compound	space group	functional	remark	energy of mixing from BN and AlN in the P-6m2 structure [meV/atom]
Al5BN6	P-62m	PET-MAD-S 1.6 (machine-learned potential)	doubtful: it includes the strain energy of another functional's geometry	135.4
AlB2N3	Amm2	rVV10	doubtful: the cell and its end members may not have kept one structure	129.0